First-principles data

According to r²SCAN+rVV10 with HSE06 band edges, Y₂Si₂O₇ (110) [C2/m] on PbTiO₃ (100) [P4mm] has a valence band offset (film relative to the substrate) of -1.46 eV and a conduction band offset (film relative to the substrate) of 2.30 eV.

At the HSE06+SOC level, In0.5Ga0.5As/InAs0.5625P0.4375 on InP(001) shows a conduction band offset (second layer relative to the first layer) of 0.0284 eV, a valence band offset (first layer relative to the second layer) of 0.0865 eV, a calculated band gap Eg of the first layer of 0.652 eV and a calculated band gap Eg of the second layer of 0.767 eV.

At the r²SCAN+rVV10 with HSE06 band edges level, P63/mmc InGaO3(0001) on P-3m1 La2O3(0001) shows a valence band offset (film relative to the substrate) of -1.89 eV and a conduction band offset (film relative to the substrate) of -3.86 eV.

At the r²SCAN+rVV10 level, La₂Hf₂O₇ (110) [Fd3̄m]/AlP (110) [F4̄3m] shows an ideal work of separation of 1.18 J/m2, a shortest interatomic distance across the interface of 1.78 angstrom and an interfacial dipole shift of -1.77 eV.

At the r²SCAN+rVV10 with HSE06 band edges level, Pt (110) [Fm3̄m] deposited on RbHgF₃ (110) [Pm3̄m], lattice match 2 (remark: this method failed a lab check: a barrier's change between two metals on one substrate) shows an electron injection barrier of 0.764 eV and a hole injection barrier of 1.46 eV.

At the r²SCAN+rVV10 level, Y₂MoO₆ (100) [C2/c]/Ga₂AsP (001) [P4̄m2] [zincblende (100)] shows an ideal work of separation of 0.690 J/m2, a shortest interatomic distance across the interface of 1.97 angstrom and an interfacial dipole shift of -0.654 eV.

At the r²SCAN+rVV10 level, Al (100) [Fm3̄m]/CaPtO₃ (011) [Cmcm] (remark: this method failed a lab check: work of separation) shows an ideal work of separation of 5.34 J/m2.

According to r2SCAN, the (111) face of Hf₄Ga₂N (P4/mmm) has a work function of 3.48 eV.

According to a dielectric-dependent hybrid+SOC, the junction between KNbO₃ and CaSnO₃, coherently strained to (001)-oriented KTa₀.₂₅Nb₀.₇₅O₃ has a valence band offset (first layer relative to the second layer) of 0.806 eV, a calculated band gap Eg of the first layer of 2.89 eV and a calculated band gap Eg of the second layer of 4.80 eV.

According to r2SCAN, ordered Ba₀.₇₅Sr₀.₂₅O (Pm3̄m) has a bulk elastic modulus of 79 GPa.

At the r²SCAN+rVV10 level, Pm-3m TmTl(100) on Fm-3m SrO(100) (remark: this method failed a lab check: work of separation) shows an ideal work of separation of 1.95 J/m2.

According to r²SCAN+rVV10, Pm-3m KMgF3(100) on P42/mnm MgF2(110) has an ideal work of separation of 0.806 J/m2, a shortest interatomic distance across the interface of 1.91 angstrom and an interfacial dipole shift of -2.14 eV.

According to r²SCAN+rVV10, InAs (100) [F4̄3m]/LaP (100) [Fm3̄m] has an ideal work of separation of 1.39 J/m2, a shortest interatomic distance across the interface of 2.28 angstrom and an interfacial dipole shift of 2.18 eV.

According to r²SCAN+rVV10, Gd₂O₃ (110) [Ia3̄]/CuAlS₂ (110) [I4̄2d] has an ideal work of separation of 1.83 J/m2, a shortest interatomic distance across the interface of 1.76 angstrom and an interfacial dipole shift of -3.41 eV.

At the r²SCAN+rVV10 with HSE06 band edges level, Co₂MnSi (110) [Fm3̄m] deposited on MoO₃ (100) [Pnma] (remark: this method failed a lab check: a barrier's change between two metals on one substrate) shows an electron injection barrier of 0.228 eV and a hole injection barrier of 2.97 eV.

According to r²SCAN+rVV10 with HSE06 band edges, LaOBr (001) [P4/nmm] on SnSe (010) [Cmcm] has a valence band offset (film relative to the substrate) of -3.48 eV and a conduction band offset (film relative to the substrate) of 1.05 eV.